DFT results

RPBE predicts that Cu(111) with a lattice strain of +1% (300 °C, 500 Pa) (remark: counted from water less hydrogen) has an energy of adsorbed O of 0.99 eV.
PBEsol gives H/Si(111) at +2% strain (remark: counted from the hydrogen-terminated face) an added surface stress of 0.000 N/m.
the study of a defect (r2SCAN+rVV10, against HSE06's band edges) predicts that a H interstitial defect (H(i)) in rhombohedral Ca2AsI in R-3m has a defect's formation energy in mid-gap, under the growth that favours it of 1.40 eV and a formation energy of interstitial H⁺ at the valence-band top of 0.31 eV.
r2SCAN+rVV10 predicts that tetragonal AgGaSnS4 in I-4 has an energy of formation of -0.5 eV per atom.
r²SCAN gives tetragonal Hf2GaSb3 in P-4m2 an energy of formation of -0.5 eV per atom.
PBEsol gives LaSnTe3 in P21/c a calculated band gap of 0.0 eV.
HSE (33% exact exchange) with PBEsol spin-orbit shift gives 400 °C-annealed InAs with a GaAs content of 47% and beryllium doping of 10^19.2 cm⁻³ (growth conditions: 500 °C, anion share 0.8, 10^−1 bar hydrogen) an acceptor level of 0.0178 eV.
r²SCAN predicts that the cubic ZrAu2Hg(331) surface in Fm-3m has a work function of 4.5 eV.
r²SCAN predicts that monoclinic Ba2LaTaO6 in P21/c has an energy of formation of -3.4 eV per atom.
r²SCAN predicts that Ru: the Ru(0001) surface with 1 N, 1 O, 1 Ru and 1 H added, structure 3b9266 has an energy from the start of 0.25 eV.
r2SCAN+D4 predicts that orthorhombic GaAlS3 in Pnma has an energy of formation of -1.0 eV per atom.
r²SCAN gives HoAgPb in P63mc a density of 10.89 g/cm³, an energy above competing phases of -61 meV/atom and a states at Fermi level of 0.13 per eV per atom.
r²SCAN predicts that the hcp hafnium(10-11) surface in P63/mmc has a surface energy of 2.0 J/m².
PET-MAD, by classical dynamics gives orthorhombic KAgCa2Cl6 in Pmc21 (element: Ag, temperature: 600, vacancies: 0) (remark: an upper limit) a log10 of Ag's tracer diffusion coefficient (or its upper limit) at 600 K in the perfect crystal, in dynamics under a universal potential of -6.08 cm²/s and a log10 of Ag's ionic conductivity (or its upper limit) at 600 K in the perfect crystal, in dynamics under a universal potential of -1.91 S/cm.
r²SCAN gives the orthorhombic YScGe2(001) surface in Pmmn a surface energy of 1.0 J/m².
r²SCAN predicts that tetragonal NpPd2Si2 in I4/mmm has a density of 9.66 g/cm³, an energy above competing phases of -67 meV/atom, a cohesive energy of 5.22 eV/atom and a states at Fermi level of 0.56 per eV per atom.
r²SCAN gives orthorhombic V3AsN in Cmcm a largest atomic moment of 0.93 μB, a magnetisation of 0.00 T, a size of the spin polarisation at Fermi level of 0.0 % and a lead of parallel spins over the best other order of -15 meV per magnetic atom.
r²SCAN gives the (110) surface of Pr2FeCoSi6 in Amm2 (no spin) a surface energy of 1.4 J/m².
r²SCAN predicts that Ti3B6H in R3 has a density of 4.42 g/cm³, a cohesive energy of 6.18 eV/atom and a states at Fermi level of 0.237 per eV per atom.
HSE06+D3 predicts that LiGaSe2 in I-42d has an energy of formation of -1.1 eV per atom.
r²SCAN gives monoclinic Na4P4O8N4H4·2H2O in C2/c a density of 2.29 g/cm³, an energy above competing phases of 37 meV/atom and a cohesive energy of 4.34 eV/atom.
VASP (r2SCAN) gives GaAs with 1.5×10¹⁴ cm⁻³ Ge at +0.6% strain a binding energy of 24.7 meV, a rms radius of 3.82 nm and a freeze-out temperature of 44.0 K.
PBE gives rhombohedral LiLa2Ir3 in R-3m a net moment of 0.0 μB per atom.
DD-r2SCANH gives h-boron nitride in P63/mmc a calculated band gap of 6.7 eV. Experimentally, it has a band gap of 6.4 eV (hexagonal, approximate).
r²SCAN gives triclinic LuMoO4Cl in P-1 a density of 5.25 g/cm³, an energy above competing phases of -19 meV/atom and a cohesive energy of 5.93 eV/atom.
r²SCAN gives rhombohedral Eu2CuAsF2 in R3m a density of 7.06 g/cm³, an energy above competing phases of 70 meV/atom, a cohesive energy of 4.61 eV/atom and a states at Fermi level of 0.23 per eV per atom.
r²SCAN gives orthorhombic sodium hydroxide in Pnma a density of 2.23 g/cm³ and a cohesive energy of 3.51 eV/atom. When NaOH (Cmcm) is measured, the density is 2.03 g/cm³ and the cohesive energy is 999.75 kJ/mol (298 K).
r2SCAN+rVV10, against HSE06's band edges gives P at the S position (P(S)) in monoclinic Cu2Si2S5 in C2 a dopant's acceptor level above the valence-band top of 1.00 eV and a defect's deepest level, from the nearer band edge of 1.00 eV.
r²SCAN predicts that the orthorhombic lanthanum scandate(100) surface in Imma has a surface energy of 1.3 J/m².
r²SCAN gives ThRhP in I41md a volume of 20 Å³ per atom.
r2SCAN+U, scaled to measurement predicts that wolframite indium tantalate in P2/c (ion: Mn4+, site: In) has an energy of Mn⁴⁺'s ²E line from r2SCAN+U of 1.85 eV.
r²SCAN predicts that α-aluminum arsenate has a net moment of 0.0 μB per atom.